Calculated properties

formula & system & method & remark & integrated IR absorption intensity per cell, polarised along the surface normal [km/mol] \\
\hline
amorphous SiO2 with 4.1 OH per nm² & band of the Si-O stretch of OH bonded to Si (mixed with the bend of OH bonded to Si; motion of the slab's own bonds; the higher in wavenumber of 2 such; one mode per cell) at the reacting site before the step O-H* + Si(nPr)(OMe)3 → O-Si(OMe)3* + C3H8, 1.5 nm² cell & PBEsol & not checked against measurements; one small patch, and a learned potential made the glass & 0.0 \\